Task: estimate the r²SCAN result for Ca6Sn2NH [Fm-3m] (temperature: 600, carriers: holes, doping: 19).
Answer: AMSET peak σS² along the most favorable axis divided by σS² along the least favorable axis at equal p-type doping and 600 K 1.0, ZT_max (p-type, T = 600 K, κph assumed) 0.78, deformation potential constant for holes 4.4 eV, high-frequency dielectric constant used as input to AMSET 12.8, static relative permittivity supplied to AMSET 24.0 and effective energy of the polar optical phonons 28 meV

Task: estimate the r²SCAN result for CuAgP4 [P2_1] (temperature: 600, carriers: holes, doping: 19).
Answer: AMSET peak σS² along the most favorable axis divided by σS² along the least favorable axis at equal p-type doping and 600 K 1.7, ZT_max (p-type, T = 600 K, κph assumed) 2.56, deformation potential constant for holes 2.7 eV, high-frequency dielectric constant used as input to AMSET 13.7, static relative permittivity supplied to AMSET 14.3 and effective energy of the polar optical phonons 15 meV

Task: estimate the r²SCAN result for AgCu2PSe4 [I-42m] (temperature: 600, carriers: holes, doping: 19).
Answer: AMSET peak σS² along the most favorable axis divided by σS² along the least favorable axis at equal p-type doping and 600 K 1.3, ZT_max (p-type, T = 600 K, κph assumed) 1.04, deformation potential constant for holes 2.6 eV, high-frequency dielectric constant used as input to AMSET 11.5, static relative permittivity supplied to AMSET 13.3 and effective energy of the polar optical phonons 21 meV